Ti3V3Al2C4 in P-3m1 by r2SCAN+SOC => density of states within about 0.4 eV of the Fermi level 0.392 states/eV per atom
Pb5SnS5Te in P3m1, no. 156, -3% (11-20) biaxial strain, out-of-plane dimension fixed by LDA => density of states within about 0.4 eV of the Fermi level 0.100 states/eV per atom
MnFeCo2Ni6 in Pm, no. 6 by r2SCAN => density of states within about 0.4 eV of the Fermi level 0.968 states/eV per atom, spin polarisation near the Fermi level -66.99 %, highest zone-centre vibration of the computed cell 348.5 cm⁻¹, largest spin moment on one atom 3.403 μB, energy of mixing from FeCoNi3 and MnCoNi3 in the R3m structure 2.918 meV/atom
Sc4Te7Se in Cm, no. 8 by r2SCAN => density of states within about 0.4 eV of the Fermi level 0.324 states/eV per atom, shear modulus (Hill average) 26.50 GPa, Young's modulus (Hill average) 68.32 GPa, highest zone-centre vibration of the computed cell 238.0 cm⁻¹, energy of mixing from ScTe2 and ScSe2 in the Immm structure 15.22 meV/atom, Poisson's ratio (Hill average) 0.289
NiAs-type IrSn in P6_3/mmc, no. 194 by AM05 => density of states within about 0.4 eV of the Fermi level 0.456 states/eV per atom
ZrTiTa2Ge2 in I4mm, no. 107 by LAK => density of states within about 0.4 eV of the Fermi level 0.488 states/eV per atom
ThCr2Si2-type GdIr2Si2, +2% (001) biaxial strain, out-of-plane dimension fixed by PBEsol => density of states within about 0.4 eV of the Fermi level 0.398 states/eV per atom, highest zone-centre vibration of the computed cell 462.3 cm⁻¹, largest spin moment on one atom 7.013 μB, energy relative to the unstrained cell 18.28 meV/atom, mean in-plane stress, positive in tension 8.523 GPa
Sc3Ni2Zn in P4/mmm, no. 123 by HISS => density of states within about 0.4 eV of the Fermi level 0.464 states/eV per atom